First-principles data

DFT (PBEsol) gives the (001) facet of Ca2Sr5 [#12] (9.1 Å thick film) a surface formation energy of 0.5 J/m^2.